Simulation summary

Q: What does rev-vdW-DF2 give for CH2OH adsorbed on Ir(211) precovered with 1.6 (Cp) per nm² (1.82 nm² cell)?
A: The shortest interfacial C–Ir bond, adsorbate C to surface Ir is 2.07 Å, the shortest interfacial O–Ir bond, adsorbate O to surface Ir is 2.25 Å, the d_C–H of the adsorbed species is 1.10 Å, the d_C–O of the adsorbed species is 1.48 Å and the d_O–H of the adsorbed species is 0.99 Å.